At the HSE level, Na3LuCl6 [R-3] shows a computed smallest direct gap of 6.873 eV.